DFT results

- ordered Si0.5Sn0.5 (Pm-3m, No. 221): SCAN (remark: doubtful: it includes the strain energy of another functional's geometry) relative energy vs. the P-3m1 polymorph 460.4 meV atom⁻¹